Relaxed structures from a DFT study of the reaction Ru(chd)(CO)3* → Ru(cyclo[CH2CHCHCHCHCH])(CO)3* + H* on Ru(10-15) precovered with 5.9 NH per nm²

They can include metastable forms and reference structures, such as a clean host or a free molecule. Learned potentials proposed many of the starting structures, and made any amorphous part.

A slab (H10N10Ru100), relaxed in rev-vdW-DF2 with the first 50 atoms held:
120
Lattice="14.2115 0 0 -6.4626 11.9131 0 0 0 27.5" pbc="T T F"
Ru 7.378 0.919 6
Ru 6.086 3.301 6
Ru 4.793 5.684 6
Ru 3.501 8.067 6
Ru 2.208 10.449 6
Ru 0.273 0.148 6.134
Ru -1.02 2.53 6.134
Ru -2.312 4.913 6.134
Ru -3.605 7.296 6.134
Ru -4.897 9.678 6.134
Ru 4.793 1.058 6.803
Ru 3.501 3.441 6.803
Ru 2.208 5.824 6.803
Ru 0.916 8.206 6.803
Ru -0.377 10.589 6.803
Ru 11.899 0.287 6.937
Ru 10.607 2.67 6.937
Ru 9.314 5.053 6.937
Ru 8.022 7.435 6.937
Ru 6.729 9.818 6.937
Ru 2.208 1.198 7.607
Ru 0.916 3.581 7.607
Ru -0.377 5.963 7.607
Ru -1.669 8.346 7.607
Ru -2.962 10.729 7.607
Ru 9.314 0.427 7.741
Ru 8.022 2.81 7.741
Ru 6.729 5.192 7.741
Ru 5.437 7.575 7.741
Ru 4.144 9.957 7.741
Ru -0.377 1.338 8.41
Ru -1.669 3.72 8.41
Ru -2.962 6.103 8.41
Ru -4.254 8.485 8.41
Ru -5.547 10.868 8.41
Ru 6.729 0.567 8.544
Ru 5.437 2.949 8.544
Ru 4.144 5.332 8.544
Ru 2.852 7.714 8.544
Ru 1.559 10.097 8.544
Ru 11.25 1.477 9.214
Ru 9.957 3.86 9.214
Ru 8.665 6.242 9.214
Ru 7.372 8.625 9.214
Ru 6.08 11.008 9.214
Ru 4.144 0.706 9.348
Ru 2.852 3.089 9.348
Ru 1.559 5.471 9.348
Ru 0.267 7.854 9.348
Ru -1.026 10.237 9.348
Ru 8.676 1.603 10.021
Ru 7.39 4.024 10.035
Ru 6.079 6.379 9.99
Ru 4.803 8.769 10.022
Ru 3.491 11.147 10.012
Ru 1.554 0.854 10.126
Ru 0.274 3.219 10.126
Ru -1.016 5.623 10.13
Ru -2.321 7.991 10.132
Ru -3.595 10.373 10.123
Ru 6.067 1.76 10.796
Ru 4.774 4.148 10.807
Ru 3.507 6.515 10.787
Ru 2.189 8.911 10.788
Ru 0.912 11.286 10.78
Ru 13.188 0.997 10.936
Ru 11.873 3.349 10.929
Ru 10.57 5.729 10.942
Ru 9.319 8.143 10.934
Ru 8.009 10.509 10.933
Ru 3.445 1.882 11.586
Ru 2.164 4.265 11.62
Ru 0.873 6.636 11.634
Ru -0.427 9.001 11.607
Ru -1.717 11.428 11.616
Ru 10.585 1.149 11.817
Ru 9.269 3.47 11.756
Ru 8.067 5.858 11.791
Ru 6.743 8.298 11.88
Ru 5.481 10.631 11.855
Ru -0.387 4.425 12.313
Ru 0.999 2.112 12.353
Ru -1.575 6.816 12.376
Ru -2.878 9.231 12.369
Ru -4.19 11.606 12.372
Ru 6.69 3.632 12.465
Ru 3.998 8.339 12.489
Ru 7.857 1.233 12.562
Ru 5.27 5.947 12.596
Ru 2.691 10.675 12.588
Ru 12.549 2.256 13.194
Ru 11.253 4.534 13.177
Ru 2.853 6.165 13.229
N 6.967 6.756 13.204
Ru 10.073 6.968 13.202
Ru 1.543 8.546 13.236
N 4.31 11.586 13.181
Ru 5.471 1.391 13.347
Ru 4.133 3.825 13.318
Ru 8.736 9.422 13.287
Ru 0.244 10.96 13.254
Ru 7.496 11.743 13.263
N 10.541 2.649 13.395
N 6.62 9.759 13.374
N 0.006 1.67 14.041
N -2.473 6.218 14.071
N -3.809 8.711 14.08
H 4.61 11.769 14.149
H 10.013 2.374 14.233
H 7.255 6.901 14.179
N -5.014 11.181 14.169
H 6.148 9.516 14.254
N 7.074 0.677 14.375
N 4.7 2.606 14.672
H 0.452 1.893 14.938
H -2.057 6.394 14.992
H -3.405 8.955 14.992
H -4.641 11.392 15.103
H 7.406 0.835 15.332
H 5.104 2.834 15.59
